Simulation summary

HSE06 run on oxygen vacancy with 2 incorporated fluorine atoms near the interface of amorphous HfO2 on amorphous Al2O3, 0.1 Å into the a-Al2O3 from interface 1 (remark: one site in one model; its depth differs with its charge) finished: net spin moment (charge state +1) = 1 μB, largest Hirshfeld spin of one atom, on O (charge state +1) = 0.73 μB
HSE06 run on N substituting for Si, plus added H, near the SiO2/Si(001) interface in structural model 3, 7.3 Å deep in Si, measured from interface 1 (remark: one site in one model; the passivant doesn't stay bonded at the defect) finished: net spin moment (charge state 0) = 0.00 μB
HSE06 run on Al on Ga's site near the interface of pseudomorphic Al0.25Ga0.75N on GaN(0001), 4.2 Å into the GaN from interface 2, the N face, (000-1), of GaN against Al0.25Ga0.75N, at a site bonded to 4 N (remark: one site in one model) finished: net spin moment (charge state 0) = 0.00 μB, length of the Al atom's shortest bond, to N (charge state 0) = 1.894 Å, intrinsic atomic orbital (IAO) charge of the Al atom (charge state 0) = 1.08 e
RPBE-D3(0) on r2SCAN+rVV10 geometries run on single Br atom on free-standing graphene, V6 vacancy (one missing hexagon), at the point of landing finished: net spin moment = 1 μB, size of the largest atomic moment that opposes the main one (in its PAW sphere) = 0.50 μB, size of the largest atomic moment (in its PAW sphere) = 0.51 μB
HSE06 run on a C vacancy near the interface of SiO2 on the polar faces of 4H-SiC (model 3), 6.4 Å into the 4H-SiC from interface 1, the Si face, (0001), of 4H-SiC against SiO2, at a site bonded to 4 Si (remark: one site in one model) finished: net spin moment (charge state -1) = 1 μB, shortest distance across the vacancy, Si-Si (charge state -1) = 2.52 Å, largest Hirshfeld spin of one atom, on Si (charge state -1) = 0.21 μB
rev-vdW-DF2 on r2SCAN+rVV10 geometries run on free-standing graphene sheet with one N atom on it and a V6 pore (one missing hexagon) whose 6 edge atoms are replaced by O, at the saddle point for passage through the sheet (remark: bonds of the sheet break open; the spin state depends on the k-mesh) finished: net spin moment = 0.00 μB
r²SCAN run on interstitial La atom in densified a-SiO2, q = +1, average of the lowest-energy sites of the cells (remark: the glass is a bond-switching model) finished: net spin moment = 0.0 μB
HSE06 run on adjacent Co-on-Mo and O-on-S substitution pair in suspended monolayer 2H-MoS2 (remark: the spin is unsure; such sites, shapes and spins missed their lab check) finished: net spin moment (charge +1) = 0.0 μB
HSE06 run on H interstitial near the amorphous La2O3/amorphous SiO2 interface, distance to interface 1 = 4.0 Å, in a-La2O3, CN(O) = 1 at q = +2, CN(La) = 2 at q = -1 (remark: one site in one model) finished: net spin moment (charge state +1) = 0.00 μB, length of the H atom's shortest bond, to O (charge state +1) = 0.983 Å, intrinsic atomic orbital (IAO) charge of the H atom (charge state +1) = 0.35 e
HSE06 run on substitutional P on an In site near the Al2O3/InP(001) interface with In-terminated InP, InP side of interface 1 (upper cation-terminated (001) face, against Al2O3), 0.9 Å deep, coordinated by 2 O + 2 P (remark: one site in one model) finished: net spin moment (charge state -1) = 1 μB, length of the P atom's shortest bond, to O (charge state -1) = 1.535 Å, intrinsic atomic orbital (IAO) charge of the P atom (charge state -1) = 1.34 e, largest Hirshfeld spin of one atom, on P (charge state -1) = 0.17 μB
HSE06 run on a Si vacancy with added 3 H near the interface of Si2N2O on Si(001), 3.5 Å into the Si from interface 1 (remark: one site in one model) finished: net spin moment (charge state +2) = 1 μB, largest Hirshfeld spin of one atom, on Si (charge state +2) = 0.51 μB
HSE06 run on HfO2/Ge(001) interface with a nearby oxygen vacancy, 0.2 Å into the amorphous HfO2 from interface 2, the lower (001) face of Ge against HfO2, at a site bonded to 2 Ge + 1 Hf (remark: one site in one model) finished: net spin moment (charge state -1) = 1 μB, shortest distance across the vacancy, Ge-Ge (charge state -1) = 2.72 Å, largest Hirshfeld spin of one atom, on Ge (charge state -1) = 0.23 μB
HSE06 run on Co_Pd in free-standing monolayer penta-PdS2 (remark: such sites, shapes and spins missed their lab check) finished: net spin moment (charge -1) = 2 μB, distance from the Co atom to its nearest neighbour, S (charge -1) = 2.29 Å, Bader charge of the Co atom (charge -1) = 0.69 e
HSE06 run on V_O + Cl near the interface of a-HfO2 on a-SiO2, 0.3 Å into the a-HfO2 from interface 1 (remark: one site in one model) finished: net spin moment (charge state -1) = 0.00 μB, length of the Cl atom's shortest bond, to Hf (charge state -1) = 2.496 Å, intrinsic atomic orbital (IAO) charge of the Cl atom (charge state -1) = -0.25 e
HSE06 run on Ge dangling bond (backed by two Si and one Ge) with N in place of the Ge near the interface of SiO2 on relaxed Si0.25Ge0.75(001), in the Si0.25Ge0.75, 1.4 Å away from interface 1 (remark: one site in one model) finished: net spin moment (charge state +2) = 0.00 μB, length of the N atom's shortest bond, to Si (charge state +2) = 1.677 Å, intrinsic atomic orbital (IAO) charge of the N atom (charge state +2) = -0.95 e
HSE06 run on N on O's site near the interface of Al2O3 on Al0.25Ga0.75N(0001), 1.0 Å into the amorphous Al2O3 from interface 1, the Ga face, (0001), of Al0.25Ga0.75N against Al2O3, at a site bonded to 2 Al + 1 Ga (remark: one site in one model) finished: net spin moment (charge state +4) = 1 μB, length of the N atom's shortest bond, to O (charge state +4) = 1.285 Å, intrinsic atomic orbital (IAO) charge of the N atom (charge state +4) = 0.11 e, largest Hirshfeld spin of one atom, on N (charge state +4) = 0.51 μB
HSE06 run on complex of one oxygen vacancy and 2 fluorine atoms near the interface of Si4O5N2 on Si(001), 1.5 Å into the a-Si4O5N2 from interface 1 (remark: one site in one model) finished: net spin moment (charge state 0) = 0.00 μB
RPBE-D3(0) on r2SCAN+rVV10 geometries run on one H atom on free-standing monolayer h-BN with a six-atom hole (one ring) whose 6 rim atoms each carry one H, at the point of landing finished: net spin moment = 1 μB
HSE06 run on N_O with added H near the a-HfO2/a-InGaZn4O7 interface, 2.7 Å into the a-InGaZn4O7 from interface 1 (remark: one site in one model; the passivant doesn't stay bonded at the defect; its depth differs with its charge) finished: net spin moment (charge state +5) = 1 μB, largest Hirshfeld spin of one atom, on N (charge state +5) = 0.53 μB
HSE06 run on near-interface V_O–H defect in the o-Hf0.5Zr0.5O2(100)/a-SiO2 stack, 1.9 Å into the a-SiO2 from interface 1 (remark: one site in one model) finished: net spin moment (charge state -1) = 0.00 μB, length of the H atom's shortest bond, to Si (charge state -1) = 1.510 Å, intrinsic atomic orbital (IAO) charge of the H atom (charge state -1) = -0.15 e
HSE06+D3(BJ) run on O vacancy with 2 La in place of 2 Hf beside it near the interface of amorphous HfO2 on monolayer MoS2, 1.1 Å into the a-HfO2 from interface 1 (remark: one site in one model) finished: net spin moment (charge state +2) = 0.00 μB
HSE06 run on N_O with added H near the a-HfO2/a-In2O3 interface, 2.3 Å into the a-In2O3 from interface 1 (remark: one site in one model; the passivant doesn't stay bonded at the defect) finished: net spin moment (charge state +4) = 2 μB, largest Hirshfeld spin of one atom, on O (charge state +4) = 0.84 μB
HSE06 run on V_O + S near the interface of a-HfO2 on a-InGaZnO4, 5.7 Å into the a-HfO2 from interface 1 (remark: one site in one model; the passivant doesn't stay bonded at the defect; its depth differs with its charge) finished: net spin moment (charge state +4) = 0.00 μB, length of the S atom's shortest bond, to O (charge state +4) = 1.631 Å, intrinsic atomic orbital (IAO) charge of the S atom (charge state +4) = 0.71 e
HSE06 run on an O vacancy near the interface of orthorhombic Hf0.5Zr0.5O2(100) on amorphous Al2O3, 3.3 Å into the orthorhombic Hf0.5Zr0.5O2 from interface 1, at a site bonded to 1 Hf + 2 Zr (remark: one site in one model) finished: net spin moment (charge state -1) = 1 μB, shortest distance across the vacancy, Zr-Hf (charge state -1) = 3.10 Å, largest Hirshfeld spin of one atom, on Zr (charge state -1) = 0.30 μB